Computed values

crystal; symmetry; system; theory; remark; result
Mg3CdTe4; P-43m; P on Mg's site, an ordered alloy; G0W0 from r2SCAN + r2SCAN+rVV10 relaxation energies; "spin-orbit coupling matters here, and is left out; the host's gap may be too narrow; not converged with the cell's size; not checked against measurements"; "(+/0) charge transition level above the VBM 1.91 eV; (0/-) charge transition level above the VBM 2.28 eV"
c-indium oxide; -; Se_O, μ_tot(q = +2) = 0 μB, μ_tot(q = +1) = 1 μB; HISS; "one charge is never the lowest (negative U); this method missed its lab check"; "(2+/+) charge transition level above the VBM 2.59 eV; (2+/+) charge transition level below the CBM 0.95 eV"
cassiterite (tin dioxide); -; C_O, μ_tot(q = +3) = 1 μB, μ_tot(q = +2) = 0 μB; HISS; "it has rearranged away from the named sites; the same atoms are lower as another defect; this method missed its lab check"; "(3+/2+) charge transition level above the VBM 2.61 eV; (3+/2+) charge transition level below the CBM 1.44 eV"
fluorite calcium fluoride; -; La_Ca, spin state with total moment 1 μB for defect charge 0 and 0 μB for defect charge -1, metastable form of the defect at charge -1; HISS; this method missed its lab check; "(0/-) charge transition level above the VBM 10.49 eV; (0/-) charge transition level below the CBM 0.11 eV"
ordered Ga0.25Al0.75P; P-43m, No. 215; Re_Al, ordered alloy; DD-RSH-CAM; "spin-orbit coupling matters here, and is left out; less sure for a partly filled d or f shell"; "(2+/+) charge transition level above the VBM 0.33 eV; (2+/+) charge transition level below the CBM 2.13 eV; (+/0) charge transition level above the VBM 0.93 eV; (+/0) charge transition level below the CBM 1.53 eV; (0/-) charge transition level above the VBM 2.22 eV; (0/-) charge transition level below the CBM 0.24 eV"
Fe adsorbed on free-standing single-layer 2H-MoSe2; -; -; r2SCAN+rVV10 + spin-orbit coupling; such values missed their lab check; "(+/0) charge transition level above the VBM 0.64 eV; (+/0) charge transition level below the CBM 0.82 eV; CTL (+1/0) w.r.t. vacuum -4.84 eV"
MgZn3Se4; P-43m; Ag on Zn's site, an ordered alloy; DD-RSH-CAM; "less sure for a partly filled d or f shell; this method missed its lab check"; "(+/0) charge transition level above the VBM 0.45 eV; (+/0) charge transition level below the CBM 2.93 eV; (0/-) charge transition level above the VBM 0.78 eV; (0/-) charge transition level below the CBM 2.59 eV"
corundum (alumina); -; Cl_O–Ca_Al pair, global-minimum configuration found for each charge state; DD-r2SCAN; not checked against measurements; "(2+/+) charge transition level above the VBM 1.25 eV; pressure coefficient of ε(+2/+1) − E_V -10 meV/GPa; pressure coefficient of E_C − ε(+2/+1) 60 meV/GPa"
1T-HfS2; P-3m1; Ag on Hf's site; r2SCAN+rVV10 with HSE06 band edges; "less sure for a partly filled d or f shell; a lower state may be missing"; "(-/2-) charge transition level above the VBM 0.94 eV; (-/2-) charge transition level below the CBM 0.92 eV; (2-/3-) charge transition level above the VBM 1.39 eV; (2-/3-) charge transition level below the CBM 0.47 eV"
Ag_i in amorphous HfO2; -; mean over the most stable site of each cell; PBEsol on r2SCAN geometries; "not checked against measurements; a learned potential made the glass; charge or spin leaves the guest in some cells"; (2+/+) charge transition level above the VBM 0.10 eV
W atom at an interstitial site inside a suspended 2H-MoS2 monolayer; -; -; rev-vdW-DF2; "the same atoms are lower as another defect; such values missed their lab check"; "(+/0) charge transition level above the VBM 0.12 eV; (+/0) charge transition level below the CBM 1.60 eV; CTL (+1/0) w.r.t. vacuum -6.04 eV; (0/-) charge transition level above the VBM 2.02 eV; (0/-) charge transition level below the CBM -0.30 eV; CTL (0/-1) w.r.t. vacuum -4.14 eV"
isolated Al adatom on an unsupported 1T-SnS2 monolayer; -; -; r2SCAN+rVV10 + spin-orbit coupling; "a shallow level, mostly set by the cell's size; depends on the cell's size; the adatom has sunk in, nearly as a split interstitial; the same atoms are lower as another defect; such values missed their lab check"; "(+/0) charge transition level above the VBM 1.53 eV; (+/0) charge transition level below the CBM 0.42 eV; CTL (+1/0) w.r.t. vacuum -5.58 eV"